Q: What does r²SCAN+rVV10 give for a V_{Hg}[0] center in HgMnO3 (R-3) (vs. pure elements, 40 atoms/cell)?
A: The energy of formation is 2.63 eV.

Q: What does PBEsol give for a Li_{i}[0] center in SrCaSiO4 (P2_1/m) (vs. pure elements, 28 atoms/cell)?
A: The energy of formation is 1.20 eV.

Q: What does MACE-MPA-0 (machine-learned potential) give for a V_{Pd}[0] center in TiPdGe (F-43m) (vs. pure elements, 48 atoms/cell)?
A: The energy of formation is 1.56 eV.

Q: What does SevenNet-0 (machine-learned potential) give for a neutral O vacancy in InSb2O4Br (P4/mmm) (32-atom cell, from the pure elements)?
A: The energy of formation is 3.23 eV.

Q: What does r²SCAN give for a V_{In}[0] center (4-fold site) in Ba2AgIn3Sn4 (P-4m2) (vs. pure elements, 30 atoms/cell)?
A: The energy of formation is 0.07 eV.

Q: What does r²SCAN+rVV10 give for a neutral Mn-on-Ir antisite in Mn2IrAl (F-43m) (32-atom cell, from the pure elements)?
A: The energy of formation is 2.26 eV.

Q: What does revTPSS give for a V_{Ge}[0] center (site 2 of 5) in Ge5Si11 (P3m1) (Si-rich limit, 64-atom supercell) (remark: doubtful: it includes the strain energy of another functional's geometry)?
A: The energy of formation is 2.42 eV.

Task: estimate the PBEsol result for a V_{W}[0] center in TiWMo2Si8 (P4/mmm) (vs. pure elements, 48 atoms/cell).
Answer: energy of formation 3.93 eV

Q: What does vdW-DF2 give for a V_{Pt}[0] center (site 2 of 3) in Ca2MgPt4Ge3 (C222) (vs. pure elements, 30 atoms/cell) (remark: doubtful: it includes the strain energy of another functional's geometry)?
A: The energy of formation is 0.08 eV.

Task: estimate the PBEsol result for a Ge_{Co}[0] center in TiMnCoGe (F-43m) (vs. pure elements, 32 atoms/cell) (remark: doubtful).
Answer: energy of formation 2.80 eV

Q: What does SevenNet-0 (machine-learned potential) give for a V_{N}[0] center (next to 3 Mo and 3 Nb) in ZrNb2MoN4 (P3m1) (vs. pure elements, 32 atoms/cell)?
A: The energy of formation is 0.58 eV.

Q: What does optB88-vdW give for a C_{i}[0] center in Ti6CO2 (Pnnm) (vs. pure elements, 36 atoms/cell) (remark: doubtful: it includes the strain energy of another functional's geometry)?
A: The energy of formation is -1.57 eV.

Task: estimate the PET-OMat-S+D3(BJ) (machine-learned potential) result for an As_{Sb}[0] center (site 1 of 3) in InGa5As3Sb3 (Pmm2) (vs. pure elements, 24 atoms/cell).
Answer: energy of formation -0.41 eV

Task: estimate the r²SCAN result for a Te_{i}[0] center in Pb2SeTe (Pmm2) (vs. pure elements, 32 atoms/cell).
Answer: energy of formation 1.53 eV

Task: estimate the HSE06 result for a N_{i}[0] center in Ti4N (Cmmm) (Ti-rich limit, 30-atom supercell) (remark: doubtful: it includes the strain energy of another functional's geometry).
Answer: energy of formation 0.06 eV

Q: What does rev-vdW-DF2 give for a neutral Ti vacancy (next to 6 Ge, 3 Ni and 1 Pt) in Ti3Pt2NiGe3 (P3m1) (36-atom cell, from the pure elements) (remark: doubtful: it includes the strain energy of another functional's geometry)?
A: The energy of formation is 4.29 eV.